Simulation summary

HSE06 on r²SCAN+rVV10 geometries run on 6-layer stack of BN in Ab Bc Ca Bc Ab Bc stacking, site order: bottom to top, uppercase = anion (remark: not checked against measurements) finished: VBM weight on layer 6 from the bottom = 0.00 %, CBM energy at the M point referenced to the top-surface vacuum level = -1.038 eV, projected weight of the lowest-energy conduction band state on layer 1 from the bottom = 6 %, projected weight of the lowest-energy conduction band state on layer 2 from the bottom = 17 %, projected weight of the lowest-energy conduction band state on layer 3 from the bottom = 47 %, projected weight of the lowest-energy conduction band state on layer 4 from the bottom = 20 %